First-principles data

Crystal; Symmetry; Method; Heat of formation [eV per atom]; experimental value
Ag₃Ni₃PtO₈; C2/m; r2SCAN+U; -0.74; -
BaO2; Cmce; r2SCAN; -2.01; BaO2 (tetragonal, I4/mmm): formation enthalpy -630 kJ/mol, or -2.18 eV/atom (298 K)
Ba₂La₂Bi₂P; I4/mmm; r2SCAN+rVV10; -1.25; -
Sc₆Zr₂Ag; P6̄2m; r2SCAN; -0.04; -
Ba₄UTi₃O₁₂; I4/mmm; r2SCAN+U; -3.39; -
PuO₂; Fm3̄m; r2SCAN+U; -3.61; formation enthalpy -1055.8 kJ/mol (fluorite, 298 K)
NiPtAu₂; R3m; r2SCAN; 0.01; -
TiTaIr2; P4/mmm; r2SCAN; -0.81; -